Simulation summary

Within SCAN+rVV10, tetragonal CsH$_{4}$KPd [I$\bar{4}$m2] (remark: doubtful) is found to have a hole mass (harmonic mean over directions) of 7.385 m_e. the (110) cubic HfRhRuZr surface [F$\bar{4}$3m] (film thickness 9.1 Å) was studied in r2SCAN+rVV10+SOC, where its density of states within about 0.2 eV of the Fermi level equals 0.511 states/eV per atom. Within hybrid DFT (HSE06), the (110) surface of chalcopyrite CuBSe2 [I-42d] (5.6 Å film) is found to have a mean distance to the nearest neighbour of 2.084 Å, a distance between the film's outermost nuclei of 4.611 Å and a shortest distance between two atoms of 1.916 Å. the (010) orthorhombic Al$_{3}$As$_{2}$Sb surface [Pmn2$_{1}$] (film thickness 12.4 Å) was studied in hybrid DFT (HSE06), where its calculated band gap equals 1.3 eV. Substitutional Zn on the Al site (next to 3 Cu and 3 Pt) in trigonal Al$_{6}$CuNiPt$_{2}$ [P3m1] (1/24 substitution) was studied in optB88-vdW, where its density of states within about 0.4 eV of the Fermi level equals 0.209 states/eV per atom. tetragonal Co$_{2}$NiRh [I4/mmm] was studied in vdW-DF2, where its net magnetic moment equals 1.2 μB per atom. Substitutional Cd on the Zn site in tetragonal Co$_{2}$Y$_{2}$Zn [P4/mbm] (1/6 substitution) was studied in DFT-PBEsol (remark: doubtful: two programs disagree under PBEsol), where its net spin moment of the cell equals 0.413 μB and its largest spin moment on one atom equals 0.366 μB. the (100) orthorhombic Cd$_{5}$S$_{3}$SeTe surface [Imm2] (film thickness 6.4 Å) was studied in hybrid DFT (HSE06), where its ionization potential equals 5.8 eV.